Calculated properties

At the r2SCAN level, ZnGaPS (R3m) shows a phonon frequency ω of the mode with the highest Raman intensity of 361 cm⁻¹, an area percentage of the strongest Raman peak of 33, a Raman scattering efficiency S of the strongest mode of 170 ×10⁻⁹ per cm per sr, a Raman efficiency summed over all modes of 510 ×10⁻⁹ per cm per sr and an average electronic permittivity εel of 7.25.
At the r2SCAN level, AgGaSiS4 (I-4) shows a phonon frequency ω of the mode with the highest Raman intensity of 292 cm⁻¹, an area percentage of the strongest Raman peak of 53, a Raman scattering efficiency S of the strongest mode of 1300 ×10⁻⁹ per cm per sr, a Raman efficiency summed over all modes of 2400 ×10⁻⁹ per cm per sr and an average electronic permittivity εel of 5.46.
According to r2SCAN, CuAuIn2S4 (Fmm2) has a phonon frequency ω of the mode with the highest Raman intensity of 55 cm⁻¹, an area percentage of the strongest Raman peak of 20, a Raman scattering efficiency S of the strongest mode of 5400 ×10⁻⁹ per cm per sr, a Raman efficiency summed over all modes of 27000 ×10⁻⁹ per cm per sr and an average electronic permittivity εel of 7.58.
At the r2SCAN level, Ba₄Nb₂TeO₁₂ (R3m) shows a phonon frequency ω of the mode with the highest Raman intensity of 213 cm⁻¹, an area percentage of the strongest Raman peak of 14, a Raman scattering efficiency S of the strongest mode of 220 ×10⁻⁹ per cm per sr, a Raman efficiency summed over all modes of 1600 ×10⁻⁹ per cm per sr and an average electronic permittivity εel of 4.33.
According to r²SCAN+rVV10 and r²SCAN, SrCaMgAs₂ (Cmc2₁) has a phonon frequency ω of the mode with the highest Raman intensity of 77 cm⁻¹, an area percentage of the strongest Raman peak of 16, a Raman scattering efficiency S of the strongest mode of 310 ×10⁻⁹ per cm per sr, a Raman efficiency summed over all modes of 2000 ×10⁻⁹ per cm per sr and an average electronic permittivity εel of 7.73.
At the r2SCAN level, Hf₂Ru₃Sb₂ (R3m) shows a phonon frequency ω of the mode with the highest Raman intensity of 109 cm⁻¹, an area percentage of the strongest Raman peak of 22, a Raman scattering efficiency S of the strongest mode of 7600 ×10⁻⁹ per cm per sr, a Raman efficiency summed over all modes of 36000 ×10⁻⁹ per cm per sr and an average electronic permittivity εel of 22.96.
According to r²SCAN+rVV10 and r²SCAN, HgCd₂S₃ (Cc) has a phonon frequency ω of the mode with the highest Raman intensity of 214 cm⁻¹, an area percentage of the strongest Raman peak of 18, a Raman scattering efficiency S of the strongest mode of 220 ×10⁻⁹ per cm per sr, a Raman efficiency summed over all modes of 1300 ×10⁻⁹ per cm per sr and an average electronic permittivity εel of 6.55.
At the r²SCAN+rVV10 and r²SCAN level, W2SeS3 (P-6m2) shows a phonon frequency ω of the mode with the highest Raman intensity of 352 cm⁻¹, an area percentage of the strongest Raman peak of 33, a Raman scattering efficiency S of the strongest mode of 1400 ×10⁻⁹ per cm per sr, a Raman efficiency summed over all modes of 4300 ×10⁻⁹ per cm per sr and an average electronic permittivity εel of 11.00.